{"formula": "TiCl4 + Si2H6 → Ti(SiH3)Cl3 + SiH3Cl (silylation, gas phase)", "xc": "transition-state theory with Eckart tunneling on r²SCAN-D4//ωB97X-D3(BJ)", "remark": "not checked against measurements", "log10 of the rate constant in cm³ molecule⁻¹ s⁻¹ (100 °C, high-pressure limit)": -38.3, "log10 of the rate constant in cm³ molecule⁻¹ s⁻¹ (200 °C, high-pressure limit)": -33.2, "log10 of the rate constant in cm³ molecule⁻¹ s⁻¹ (300 °C, high-pressure limit)": -29.8, "log10 of the rate constant in cm³ molecule⁻¹ s⁻¹ (400 °C, high-pressure limit)": -27.4}
{"formula": "amorphous Al2O3 with 7.2 OH groups/nm²", "case": "surface Al atom (bonded to 5 O, and to Cl of the adsorbate; 2.0 Å below the adsorbate-free surface's top heavy atom) beside intact adsorbed ZrCl4, at a coverage of 0.90/nm²", "xc": "PBEsol ΔSCF on r²SCAN+rVV10 geometries", "remark": "its lab check passed, but had no case like this; one small patch, and a learned potential made the glass; the surface is metastable, as it has a lower form; its calibration, in a metal, may not carry over; a bond of the surface opens", "core-level Al 2p3/2 binding energy (from the vacuum level of the adsorbate-free surface, calibrated to one measured line) [eV]": 79.46}
{"formula": "reaction Rh(C2H4)2(Cp)* → Rh(cyclo[CCHCHCHCH])(C2H4)2* + H* on Rh(111) precovered with 5.7 NH per nm²", "case": "in-plane cell area 1.57 nm²", "xc": "r²SCAN+rVV10//rev-vdW-DF2", "remark": "the same calculation in rev-vdW-DF2 missed its lab check on clean surfaces' barriers; any barrier to entering the layer is left out; the slab's lower magnetic state isn't used", "energy of the transition state relative to the gas-phase reactant [eV]": -0.35}
{"formula": "gaseous SiOF", "case": "name: fluorooxosilicon", "xc": "ωB97M-V without VV10//ωB97X-D3(BJ)", "dipole moment [D]": 2.81}